| Formula | Symmetry | Method | Calculated energy band gap [eV] | measured |
|---|---|---|---|---|
| C5H10N2O | Cc | HSE06 | 5.53 | - |
| ScPaSe4 | C2/m | HSE06 | 1.96 | - |
| CeNi2Sn2 | I4/mmm | HSE06 | 0.00 | CeNi2Sn2 (CaBe2Ge2 type, P4/nmm): band gap 0 eV (a metal, no gap) |
| FeScSi | I4/mmm | r²SCAN | 0.00 | - |
| Hg$_{2}$ILi | Cmcm | HSE06 | 0.00 | - |
| RbPuTiCl6 | C2/c | HSE06 | 1.66 | - |
| GaMg$_{2}$N$_{4}$Nb | Pmn2$_{1}$ | HSE06 | 4.16 | - |
| Al$_{2}$O$_{8}$Si$_{2}$Yb | P$\bar{3}$c1 | r²SCAN | 0.00 | - |
| C$_{8}$H$_{7}$FO$_{3}$ | C2 | HSE06 | 4.44 | - |
| Ba$_{2}$S$_{8}$U$_{3}$ | C2/m | r2SCAN+rVV10 | 0.00 | - |
| ordered W$_{0.25}$Mo$_{0.75}$Se$_{0.5}$S$_{1.5}$ | P$\bar{6}$m2 | GW (G0W0 from r2SCAN) | 1.24 | - |
| LiMn$_{2}$O$_{14}$P$_{4}$ | P1 | HSE06 | 1.45 | - |
| ScAu4In | Cmmm | HSE06 | 0.00 | - |
| AgSbSn | F$\bar{4}$3m | HSE06 | 0.00 | - |
| Ca$_{3}$In$_{2}$P$_{4}$ | C2/c | r²SCAN | 1.53 | - |
| B$_{2}$CaH$_{10}$N$_{2}$ | C2 | HSE06 | 5.18 | - |
| In$_{4}$SnTe$_{5}$ | I4/mmm | r2SCAN+rVV10 | 0.00 | - |
| F$_{9}$K$_{3}$Mg$_{2}$Pd | P$\bar{3}$m1 | HSE06 | 4.21 | - |
| CsLaO$_{8}$S$_{2}$ | P2$_{1}$/c | HSE06 | 7.62 | - |
| CuRuZn$_{4}$ | C2/m | r²SCAN | 0.00 | - |
| Br$_{6}$CdInNa | P312 | r2SCAN+rVV10 | 2.90 | - |
| CoK$_{5}$O$_{2}$Te | P4/mmm | HSE06 | 2.23 | - |
| AgBrCl$_{3}$Tl$_{2}$ | Amm2 | HSE06 | 0.94 | - |
| Pd3GeSe | Pmc21 | HSE06 | 0.00 | - |
| Ba2YVO6 | Fm-3m | HSE06 | 2.84 | - |
| Ag$_{9}$BaCa$_{2}$ | R$\bar{3}$m | r²SCAN | 0.00 | - |
| C$_{7}$H$_{8}$MnN$_{4}$O$_{3}$ | P$\bar{1}$ | HSE06 | 3.25 | - |
| Cl$_{3}$PZn$_{3}$ | Pm | r2SCAN+rVV10 | 2.08 | - |
| CrFe$_{3}$Ni$_{2}$O$_{24}$P$_{6}$ | R3 | HSE06 | 1.01 | - |
| AsFeRh | P2$_{1}$/m | HSE06 | 0.00 | - |
| FO$_{5}$RbU$_{2}$ | P4/mmm | r2SCAN+U | 2.39 | - |
| Co$_{3}$Lu | R$\bar{3}$m | HSE06 | 0.00 | - |